crystal	symmetry	theory	electron-phonon coupling parameter	mean free path of electrons at 300 K [nm]	experiment
C15 LaMg₂	#227	r2SCAN meta-GGA	0.542	3.810	-
fcc Ti	-	r2SCAN meta-GGA	1.123	1.703	Ti (hcp, P63/mmc): electron–phonon coupling constant 0.38